Computed values

Q: What does r2SCAN+rVV10 give for the IrO<sub>2</sub>(100) (P4<sub>2</sub>/mnm)/YRh<sub>2</sub>(110) (Fd-3m) interface?
A: The ideal work of separation is 4.11 J/m², the shortest nearest-neighbour distance across the interface is 2.03 Å and the CPD is 2.46 eV.

Task: estimate the r2SCAN+rVV10 result for the CoSn<sub>2</sub>(100) (I4/mcm)/Ru(10-10) (P6<sub>3</sub>/mmc) interface, fit 3.
Answer: ideal work of separation 2.89 J/m², shortest nearest-neighbour distance across the interface 2.57 Å and CPD -0.459 eV

Task: estimate the HSE06+SOC result for InP/In0.6875Al0.3125As on InP(110).
Answer: E<sub>c</sub>(In<sub>0.6875</sub>Al<sub>0.3125</sub>As) - E<sub>c</sub>(InP) 0.00857 eV, E<sub>v</sub>(InP) - E<sub>v</sub>(In<sub>0.6875</sub>Al<sub>0.3125</sub>As) -0.369 eV, computed energy gap of InP 1.38 eV and computed energy gap of In<sub>0.6875</sub>Al<sub>0.3125</sub>As 1.02 eV

Task: estimate the r2SCAN+rVV10 with HSE06 band edges result for ScAs(100) (Fm-3m)/BaO(100) (Fm-3m) (remark: this method failed a lab check: a barrier's change between two metals on one substrate).
Answer: n-type Schottky barrier height 0.0153 eV and p-type Schottky barrier height 3.21 eV

Q: What does r2SCAN+rVV10 with HSE06 band edges give for R-3m PtCoO2(0001) on Pnma Ca2Sn(100) (remark: this method failed a lab check: a barrier's change between two metals on one substrate)?
A: The n-type Schottky barrier height is 0.00378 eV and the p-type Schottky barrier height is 0.376 eV.

Task: estimate the r2SCAN+rVV10 with HSE06 band edges result for P4/nmm CaHCl(001) on P63mc ZnO(10-10), fit 2.
Answer: E<sub>v</sub>(CaHCl) - E<sub>v</sub>(ZnO) -0.632 eV and E<sub>c</sub>(CaHCl) - E<sub>c</sub>(ZnO) 1.77 eV

Task: estimate the r2SCAN+rVV10 result for the Al(111) (Fm-3m)/LiTl(110) (Pm-3m) interface, fit 3.
Answer: ideal work of separation 1.31 J/m², shortest nearest-neighbour distance across the interface 2.78 Å and CPD 0.457 eV

Q: What does r2SCAN+rVV10 give for the Li(100) (Im-3m)/YPo(100) (Fm-3m) interface?
A: The ideal work of separation is 0.695 J/m², the shortest nearest-neighbour distance across the interface is 2.85 Å and the CPD is -0.308 eV.

Task: estimate the r2SCAN+rVV10 result for the Mg(10-10) (P6<sub>3</sub>/mmc)/ThNi<sub>2</sub>(10-11) (P6/mmm) interface.
Answer: ideal work of separation 2.24 J/m², shortest nearest-neighbour distance across the interface 2.51 Å and CPD 0.290 eV

Q: What does HSE06 with r2SCAN's spin-orbit shift give for a vertical BiOCl/MoSSe heterostructure of monolayers?
A: The computed energy gap of MoSSe is 1.94 eV and the computed energy gap of BiOCl is 3.51 eV.

Task: estimate the r2SCAN+rVV10 with HSE06 band edges result for Fm-3m LiBr(110) on P42/mnm MgH2(100), fit 3.
Answer: E<sub>v</sub>(LiBr) - E<sub>v</sub>(MgH<sub>2</sub>) -0.243 eV and E<sub>c</sub>(LiBr) - E<sub>c</sub>(MgH<sub>2</sub>) 1.01 eV

Task: estimate the r2SCAN+rVV10 result for the NbP(103) (I4<sub>1</sub>md)/In<sub>2</sub>Si<sub>2</sub>O<sub>7</sub>(110) (C2/m) interface (remark: this method failed a lab check: work of separation).
Answer: ideal work of separation 1.42 J/m²

Task: estimate the r2SCAN+rVV10 with HSE06 band edges result for the ZrO<sub>2</sub>(100) (Pca2<sub>1</sub>)/KF(100) (Fm-3m) heterointerface.
Answer: E<sub>v</sub>(ZrO<sub>2</sub>) - E<sub>v</sub>(KF) 1.62 eV and E<sub>c</sub>(ZrO<sub>2</sub>) - E<sub>c</sub>(KF) -1.28 eV

Task: estimate the r2SCAN+rVV10 result for Cu(001) on Li3PO4(110) (lithiophosphate structure).
Answer: vertical distance across the interface 2.23 Å

Task: estimate the r2SCAN+rVV10 result for the Ga<sub>2</sub>Te<sub>5</sub>(121) (I4/m)/InP(100) (F-43m) interface.
Answer: shortest nearest-neighbour distance across the interface 2.33 Å

Q: What does r2SCAN+rVV10 give for the MnPt(001) (P4/mmm)/Cu<sub>2</sub>ZnGeSe<sub>4</sub>(001) (I-42m) interface (remark: this method failed a lab check: work of separation)?
A: The ideal work of separation is 1.94 J/m².